The (11-20) surface of ThO2 (P63/mmc) was studied in r2SCAN+rVV10, where its ionization potential (IP) equals 2.8 eV.
orthorhombic Co₂GeSe (Pmn2₁) was studied in r2SCAN+rVV10, where its average volume per atom equals 14 Å^3/atom.